Simulation summary

compound	space group	method	remark	total magnetic moment per atom [μ_B/atom]
rock-salt barium oxide	No. 225	r²SCAN0	-	0.0
CaAl4O7	C2/c	r2SCAN meta-GGA	-	0.0
Sc5Ge2Te2	Cmce	r²SCAN+rVV10	the magnetic order is undecided	0.2
Sb2P3Te9	No. 14	r²SCAN+rVV10	-	0.0
AlNb4C2	No. 63	r2SCAN meta-GGA	-	0.0
GaMg2CuS4	No. 31	HSE06 hybrid DFT	-	0.0
hexagonal lanthanum oxide	-	r2SCAN meta-GGA	-	0.0
Zn2HgS3	No. 43	r²SCAN+rVV10	-	0.0
AgCu2SbTe4	I-42m	r²SCANh	-	0.0
orthorhombic NiTiSi	No. 62	r2SCAN meta-GGA	-	0.0
Ti6Ga2N	P4/mmm	r2SCAN meta-GGA	-	0.0
Ga3Ca3N5	No. 2	r2SCAN meta-GGA	-	0.0
NbAg2KSe4	No. 40	r²SCAN+rVV10	-	0.0
Sc7PS5	No. 63	DFT-LDA	-	0.0
Y2Ba3O6	No. 139	r²SCAN0	-	0.0
Tb4GeTe3	No. 65	r²SCAN+rVV10	4f moments left out	0.0
CrB-type nickel monoboride	-	r2SCAN meta-GGA	-	0.0
potassium metathioborate	No. 167	r2SCAN meta-GGA	-	0.0
RbCO2N5	Cc	r²SCAN+rVV10	-	0.0
Ca2Rh3Au	R-3m	r2SCAN meta-GGA	-	0.0
CuSc2Si2	No. 127	r2SCAN meta-GGA	-	0.0
Cr3Tl2Te6	No. 12	r2SCAN meta-GGA	the magnetic order is undecided	0.8
defect chalcopyrite HgGa2Te4	I-4	r²SCANh	-	0.0
BiLi5S4	No. 71	HSE06 hybrid DFT	-	0.0
YAlN2	Pna21	r2SCAN meta-GGA	-	0.0
Tl3PO4	P63	r²SCAN+rVV10	-	0.0
Na2SiOS2	No. 36	HSE06+D3	-	0.0
La4N3F	Pm-3m	r2SCAN meta-GGA	-	0.0
V6C2N	No. 162	r2SCAN meta-GGA	-	0.0
Fe4SrSb12	No. 204	r2SCAN meta-GGA	-	0.0
Zn5Ba2Ge3	No. 72	r2SCAN meta-GGA	-	0.0
ZnAlPS	R3m	r²SCAN+rVV10	-	0.0